Computed values

Formula  Case  Method  Remark  Dissociation energy at 0 K [eV]
gas-phase dissociation InMe2(NSi2H6) → InMe(NSi2H6) + CH3  -  ωB97M-V//ωB97X-D3(BJ)  not checked against measurements  2.75
LaO(OH)(g) dissociating to LaO(g) and OH(g)  -  r²SCAN-D4//ωB97X-D3(BJ)  not checked against measurements  4.71
Te(NH2) → Te + NH2 (gas phase)  -  PBE0-D3(BJ)//ωB97X-D3(BJ)  not checked against measurements  2.26
gas-phase dissociation SnH3(tBu) → SnH3 + tBu  -  PBE0-D3(BJ)//ωB97X-D3(BJ)  not checked against measurements  2.34
gas-phase dissociation Nb(O)Me3 → Nb(O)Me2 + CH3  -  PBE0-D3(BJ)//ωB97X-D3(BJ)  not checked against measurements  3.04
InCl(AsH3)(g) dissociating to InCl(g) and AsH3(g)  -  r²SCAN-D4//ωB97X-D3(BJ)  not checked against measurements  0.16
CF3CF=CHF → CF3CFCF + H (gas phase)  parent molecule: (Z)-1,2,3,3,3-pentafluoropropene  r²SCAN-D4//ωB97X-D3(BJ)  not checked against measurements  4.72
the gas-phase dissociation BMeCl → BCl + CH3  -  CCSD(T)//ωB97X-D3(BJ)  not checked against measurements  2.60
removal of one chlorine atom from an isolated SiFClBr2 molecule to leave SiFBr2  -  CCSD(T)//ωB97X-D3(BJ)  not checked against measurements  4.69
removal of one hydrogen atom from an isolated GeH2(SiH3) molecule to leave GeH(SiH3)  -  B2GP-PLYP-D3(BJ)//ωB97X-D3(BJ)  not checked against measurements  2.53
gas-phase dissociation Ta(NtBu)F → Ta(NtBu) + F  -  PBE0-D3(BJ)//ωB97X-D3(BJ)  not checked against measurements  6.12
the gas-phase dissociation AsH2(OH) → AsH(OH) + H  -  r²SCAN-D4//ωB97X-D3(BJ)  not checked against measurements  2.83
the gas-phase dissociation MeCHO → HCO + CH3  parent molecule: acetaldehyde  ωB97M-V//ωB97X-D3(BJ)  not checked against measurements  3.60
AgO → Ag + O (gas phase)  -  CCSD(T)//ωB97X-D3(BJ)  not checked against measurements  1.93
gas-phase dissociation CH2=CF → CF + CH2  parent molecule: 1-fluorovinyl radical  ωB97M-V//ωB97X-D3(BJ)  not checked against measurements  5.32
gas-phase dissociation SnH3(iPr) → SnH3 + iPr  -  ωB97M-V//ωB97X-D3(BJ)  not checked against measurements  2.56
gas-phase dissociation ZrMe(OMe) → Zr(OMe) + CH3  -  PBE0-D3(BJ)//ωB97X-D3(BJ)  not checked against measurements; a ground state's spin is unsure  2.97
removal of one oxygen atom from an isolated SbO2(OH) molecule to leave SbO(OH)  -  ωB97M-V//ωB97X-D3(BJ)  not checked against measurements  2.06
CrH → Cr + H (gas phase)  -  CCSD(T)//ωB97X-D3(BJ)  not checked against measurements  2.22
gas-phase dissociation BCl(NEt2) → BCl + NEt2  -  r²SCAN-D4//ωB97X-D3(BJ)  not checked against measurements  3.81
VCl3(SH)(g) dissociating to VCl3(g) and SH(g)  -  PBE0-D3(BJ)//ωB97X-D3(BJ)  not checked against measurements  2.25
the gas-phase dissociation SiH(OMe)3 → Si(OMe)3 + H  -  ωB97M-V//ωB97X-D3(BJ)  not checked against measurements  4.17
gas-phase dissociation CF3CH=CHCF3 → CF3CHCH + CF3  parent molecule: (E)-1,1,1,4,4,4-hexafluoro-2-butene  CCSD(T)//ωB97X-D3(BJ)  not checked against measurements  4.67
the gas-phase dissociation IrMeCl → IrCl + CH3  -  r²SCAN-D4//ωB97X-D3(BJ)  not checked against measurements; a ground state's spin is unsure  2.63